{"compound": "Sn6Cu5Au", "space_group": "R-3, rhombohedral", "system": "substitutional As impurity at the Sn site, 1 in 12", "method": "SevenNet-l3i5 (machine-learned potential)", "substitution energy [eV]": 0.20}
{"compound": "LaMg2", "space_group": "P6_3/mmc, hexagonal", "system": "neutral Mg vacancy defect (site 1 of 2), 36-atom cell, La-rich", "method": "HSE06", "remark": "doubtful: it includes the strain energy of another functional's geometry", "formation energy [eV]": 1.07}